DFT results

1. Sn3S2Se3Te (Cm), sheet, 2-layer stack: PBE+D3(BJ) cleavage energy Ecl 0.35 J/m2
2. Mo3NaSe3(0001) (P6_3/m), 8.9 Å thick: GGA-PBE ionization potential (IP) 4.46 eV
3. InGaSb2 (Pmn21): GGA-PBEsol calculated bandgap energy 0.00 eV; vs expt.: Ga0.5In0.5Sb (alloy, F-43m): band gap = 0.34 eV
4. InAg3(100) (C2/m), 10.1 Å thick: GGA-PBE calculated bandgap energy 0.00 eV
5. Ni2Ta3Si (Fd-3m), neutral tantalum-on-nickel antisite defect (TaNi), 24-atom cell, chemical potentials of the pure elements: r²SCAN (remark: doubtful: it includes the strain energy of another functional's geometry) defect formation enthalpy ΔHf 2.12 eV
6. WTaSSe3 (P3m1), neutral vacant tantalum site (VTa), 24-atom cell, chemical potentials of the pure elements: optB88-vdW defect formation enthalpy ΔHf 4.17 eV
7. rhombohedral Ni3C: GGA-PBEsol D(E) averaged from about 0.2 eV below to about 0.2 eV above EF 0.649 states/eV per atom
8. Ru2Rh (C2/m), (001) surface, 18.4 Å film: BLYP D(E) averaged from about 0.2 eV below to about 0.2 eV above EF 1.121 states/eV per atom
9. ordered PdSi0.5Ge0.5(010) (Pmc2_1), 12.3 Å thick: GGA-PBEsol WF 4.37 eV
10. Ag (Fm-3m), (001) surface, 10.4 Å film: GGA-PBEsol WF 4.35 eV; vs expt.: work function = 4.64 eV (fcc, single crystal, (001) face)
11. Mg4Sn3SiN8 (P3m1): PET-OMAD-S+D3(BJ) (machine-learned potential) bulk modulus 134 GPa
12. LiBr (I4/mmm), substitutional selenium impurity at the bromine site (SeBr), +2% biaxial strain in the (001) plane, 1/16 doping: revPBE (remark: doubtful: it includes the strain energy of another functional's geometry) substitutional energy 2.55 eV
13. gamma-HMnO2, substitutional zinc impurity at the manganese site (ZnMn), 25% Zn-doped: HSE06 (remark: not the ground state; doubtful) calculated widest DOS gap near the Fermi level EF 0.704 eV
14. orthorhombic GeSe, sheet, 1L: rev-vdW-DF2 mean nearest-neighbour (NN) spacing 2.542 Å, vertical distance between the top and bottom atoms 2.590 Å, unit-cell parameter a 3.959 Å, length of lattice vector b 4.240 Å
15. Bi2Sb2Se3Te3, neutral tellurium-on-selenium antisite defect (TeSe) (next to 3 Bi and 3 Sb) in a sheet, simulation box of 20 atoms: LDA (remark: doubtful) ionization potential (IP) 5.99 eV
16. GeSc2SeTe3(010) (Imm2), 5.7 Å thick: HSEsol calculated bandgap energy 0.93 eV
17. rocksalt GaN(001) (Fm-3m), 10.6 Å thick: GGA-PBE WF 4.69 eV; vs expt.: GaN (P63mc): work function = 4.1 eV
18. BiSb3Se3Te3 (P1), As substituting for Sb (next to 2 Se and 4 Te), 1 in 9: PET-OMat-S+D3(BJ) (machine-learned potential) substitutional energy 0.44 eV
19. MgCdZnO3 (P3m1), (11-20) surface, 9.4 Å film: GGA-PBE ionization potential (IP) 5.11 eV
20. α-cristobalite SiO2(001) (P4_32_12), 8.8 Å thick: r2SCAN+D4 EA 4.15 eV; vs expt.: SiO2 (amorphous): electron affinity = 0.9 eV (298 K)
21. CoCu (C2/m), (100) surface, 8.1 Å film: AM05 WF 4.78 eV
22. HgZn3Mg4Se2Te6 (Cm): GGA-PBE calculated density 4.743 g cm⁻³, mean nearest-neighbour (NN) spacing 2.644 Å, unit-cell parameter a 12.55 Å, length of lattice vector b 8.905 Å, unit cell dimension c 8.884 Å, conventional-cell β 90.07 degrees
23. Ti5Co (R-3m): MEAM (force field) (remark: doubtful: it relaxed to a cell whose proportions differ from the given one's by over 8%) modulus of rigidity (Hill average) 58.91 GPa, isotropic Young's modulus in the Voigt–Reuss–Hill (VRH) scheme 152.4 GPa, highest phonon frequency at q = 0 for the cell used in the calculation 394.7 cm^-1, mixing energy relative to Ti and Co in the P63/mmc structure -70.07 meV atom⁻¹, Poisson's ratio (Voigt–Reuss–Hill average) 0.293, polycrystalline longitudinal sound velocity 6.277 km/s
24. AlGa2InAs4 (Cm): GGA-PBEsol ΔEf -0.29 eV/atom